Computed values

* Cs2ScI5 (P4/mmm, #123), -0.75% uniaxial strain along [001]: HSE06 mean transverse normal strain 0.177 %
* 1T-vanadium(IV) sulfide (P-3m1, #164): r²SCAN+D3(BJ) cell parameter a 3.176 angstrom, cell parameter along the c axis 5.778 angstrom, ρ_calc 3.785 g/cm³, average nearest-neighbor distance ⟨d_NN⟩ 2.335 angstrom, minimum distance from S to its nearest neighbors 2.335 angstrom, distance from sulfur to the furthest atom in its first coordination sphere 2.335 angstrom [lab value: a = 3.22, c = 5.75 Å]
* V3FeAl2C2 (P3m1, #156), -2% biaxial strain in the (0001) plane: r²SCAN total magnetic moment per atom 0.2 μ_B/atom
* In4GaN5 (I-4), +2.4% biaxial strain in the (001) plane: GFN1-xTB (tight binding) energy relative to the unstrained structure 6.136 meV atom⁻¹, average in-plane normal stress (+ tensile, − compressive) 2.499 GPa